DFT results

We ran mTASK on ScIn3AlN5 [Imm2, no. 44] and found that its calculated lowest direct bandgap is 1.440 eV.